Computed values

[HSE06 + SOC] Cd0.3125Zn0.6875Se/Zn0.5625Hg0.4375S interface, coherently strained to (001)-oriented GaAs: CBO (Zn0.5625Hg0.4375S − Cd0.3125Zn0.6875Se) = -0.570 eV, VBO (Cd0.3125Zn0.6875Se − Zn0.5625Hg0.4375S) = 0.395 eV, calculated energy gap of Cd0.3125Zn0.6875Se = 1.890 eV, calculated energy gap of Zn0.5625Hg0.4375S = 1.714 eV
[HSE06 + SOC] InAs/InAs0.75P0.25 on InAs(001): CBO (InAs0.75P0.25 − InAs) = 0.112 eV, VBO (InAs − InAs0.75P0.25) = 0.059 eV, calculated energy gap of InAs = 0.300 eV, calculated energy gap of InAs0.75P0.25 = 0.471 eV